First-principles data

r2SCAN predicts that TiRuIrIn (F-43m, No. 216) has a shear modulus of 109 GPa, a Young's modulus E of 282 GPa, a Poisson's ratio of 0.29, a calculated density of 12.2 g cm⁻³, a B of 224 GPa and a universal elastic anisotropy index of 0.05.

r2SCAN gives mercury chromium sulfide (Fd-3m, No. 227) a shear modulus of 34.0 GPa, a Young's modulus E of 90.5 GPa, a Poisson's ratio of 0.33, a calculated density of 5.27 g cm⁻³, a B of 88.6 GPa and a universal elastic anisotropy index of 0.62. When HgCr2S4 (Fd-3m) is measured, the density is 5.32 g/cm³ (spinel).

r2SCAN predicts that La5Al (C2/m, No. 12) has a shear modulus of 16.7 GPa, a Young's modulus E of 41.0 GPa, a Poisson's ratio of 0.23, a calculated density of 5.70 g cm⁻³, a B of 25.0 GPa and a universal elastic anisotropy index of 1.2.

r2SCAN predicts that MgScCrS4 (Imma, No. 74) has a shear modulus of 30.7 GPa, a Young's modulus E of 81.6 GPa, a Poisson's ratio of 0.33, a calculated density of 2.93 g cm⁻³, a B of 79.7 GPa and a universal elastic anisotropy index of 0.76.

r2SCAN predicts that Hf3Pt4 (R-3) has a shear modulus of 40.2 GPa, a Young's modulus E of 113 GPa, a Poisson's ratio of 0.41, a calculated density of 17.6 g cm⁻³, a B of 202 GPa and a universal elastic anisotropy index of 0.90.

r2SCAN+rVV10 predicts that Rb2ZnGeSe4 (I-42m, No. 121) has a shear modulus of 16.5 GPa, a Young's modulus E of 41.2 GPa, a Poisson's ratio of 0.25, a calculated density of 4.71 g cm⁻³, a B of 26.9 GPa and a universal elastic anisotropy index of 0.78.

r2SCAN gives Sc2HfAg (P4/mmm, No. 123) a shear modulus of 37.9 GPa, a Young's modulus E of 98.1 GPa, a Poisson's ratio of 0.30, a calculated density of 7.26 g cm⁻³, a B of 80.3 GPa and a universal elastic anisotropy index of 0.79.

r2SCAN predicts that Cr2Fe5SiB2 (P4/mbm) has a shear modulus of 147 GPa, a Young's modulus E of 350 GPa, a Poisson's ratio of 0.19, a calculated density of 7.24 g cm⁻³, a B of 184 GPa and a universal elastic anisotropy index of 0.45.